Calculated properties

## GaIn2NAs2 (I-4m2, #119)
PBE+D3(BJ) results
volume per atom: 22 Å³/atom

## B6N5P (Cm, #8)
PBE results
volume per atom: 7 Å³/atom

## Co3Zn2O8 (cobalt zinc oxide) (P6_3mc, #186), -0.5% (0001) biaxial strain
PBEsol results
volume per atom: 10 Å³/atom

## Ba2HfZrO6 (P4/mmm)
MACE-MPA-0 (machine-learned potential) results
volume per atom: 15 Å³/atom